DFT results

Within LAK, the (010) surface of Pb3S2Te (C2/c) (6.5 Å film) (remark: doubtful: it includes the strain energy of another functional's geometry) is found to have a surface energy of 0.46 J/m^2.
Within LDA, the (11-20) surface plane of HgZnS2 (R3m, rhombohedral) (t_film = 7.9 Å) (remark: doubtful: it includes the strain energy of another functional's geometry) is found to have a surface energy of 0.49 J/m^2.
Within PBEsol, the (11-20) surface of pilsenite (Bi4Te3) (R-3m) (4.5 Å film) is found to have a surface energy of 0.34 J/m^2.
Within optB88-vdW, the (10-10) surface of Ca3Pt2In3 (P-62m) (12.7 Å film) (remark: doubtful: it includes the strain energy of another functional's geometry) is found to have a surface energy of 0.96 J/m^2.
Within PBEsol, the (100) surface plane of TlHF2 (I4/mcm, tetragonal) (t_film = 8.8 Å) is found to have a surface energy of 0.16 J/m^2.
The (110) surface plane of ZnInSn (F-43m, cubic) (t_film = 13.9 Å) was studied in r2SCAN, where its surface energy equals 0.46 J/m^2.
The (100) surface plane of Zr5In (Cmmm, orthorhombic) (t_film = 4.4 Å) was studied in HSE12s (remark: doubtful: it includes the strain energy of another functional's geometry), where its surface energy equals 1.50 J/m^2.
Within r²SCAN+D3(BJ), the (11-20) surface plane of BaAuO2 (P6_3/mmc, hexagonal) (t_film = 8.4 Å) is found to have a surface energy of 0.53 J/m^2.
The (001) surface plane of rock-salt InSe (Fm-3m, cubic) (t_film = 11.6 Å) was studied in r2SCAN, where its surface energy equals 0.23 J/m^2.
The (010) surface plane of Ni3AgSn3 (Cm, monoclinic) (t_film = 10.2 Å) was studied in PBEsol, where its surface energy equals 1.19 J/m^2.
The (110) surface plane of BiAlTe3 (P2_1/m, monoclinic) (t_film = 11.1 Å) was studied in HISS+SOC (remark: doubtful: it includes the strain energy of another functional's geometry), where its surface energy equals 0.14 J/m^2.
Within HSE06, the (010) surface of Ca2RuSi2 (C2/m) (8.5 Å film) (remark: doubtful: it includes the strain energy of another functional's geometry) is found to have a surface energy of 1.25 J/m^2.
Within PBEsol, the (10-10) surface plane of CaAgBi (P6_3mc, hexagonal) (t_film = 4.2 Å) is found to have a surface energy of 0.79 J/m^2.
Within r2SCAN, the (10-10) surface plane of Mg4Rh2Ag3 (P-3m1, trigonal) (t_film = 7.7 Å) is found to have a surface energy of 1.47 J/m^2.
Within HSE12s, the (0001) surface plane of Ag3Zn3In (P6_3/m, hexagonal) (t_film = 9.3 Å) (remark: doubtful: it includes the strain energy of another functional's geometry) is found to have a surface energy of 0.68 J/m^2.
Within HSEsol, the (010) surface plane of TaSiC2 (Cm, monoclinic) (t_film = 8.1 Å) (remark: doubtful: it includes the strain energy of another functional's geometry) is found to have a surface energy of 2.20 J/m^2.
The (001) surface plane of Zr2TaGe6 (C222, orthorhombic) (t_film = 20.8 Å) was studied in PET-MAD-S 1.6 (machine-learned potential), where its surface energy equals 1.45 J/m^2.
The (010) surface plane of Sc6Au5Ga (Cmmm, orthorhombic) (t_film = 14.3 Å) was studied in HISS (remark: doubtful: it includes the strain energy of another functional's geometry), where its surface energy equals 1.21 J/m^2.
The (101) surface plane of Ta3Mo (P4/nmm, tetragonal) (t_film = 9.4 Å) was studied in HSE06 (remark: doubtful: it includes the strain energy of another functional's geometry), where its surface energy equals 3.01 J/m^2.
The (0001) surface of Ag3Zn3Al (P63/m) (6.7 Å film) was studied in PBEsol, where its surface energy equals 0.99 J/m^2.
Within SG4, the (010) surface plane of CdHg3ZnSe5 (Imm2, orthorhombic) (t_film = 8.5 Å) (remark: doubtful: it includes the strain energy of another functional's geometry) is found to have a surface energy of 0.20 J/m^2.
Within r2SCAN, the (110) surface of Ti3Fe4Ga (P4/mmm) (6.2 Å film) (remark: doubtful: it includes the strain energy of another functional's geometry) is found to have a surface energy of 2.13 J/m^2.
The (110) surface plane of LaYAl2 (P4/mmm, tetragonal) (t_film = 15.5 Å) was studied in r2SCAN, where its surface energy equals 1.01 J/m^2.
The (010) surface plane of LaRhSi2 (P2_1/m, monoclinic) (t_film = 8.2 Å) was studied in HSEsol+SOC (remark: doubtful: it includes the strain energy of another functional's geometry), where its surface energy equals 1.45 J/m^2.